Computed values

β-KrF2 [P42/mnm], at 2 GPa / B1WC / calculated VBM–CBM gap 4.7 eV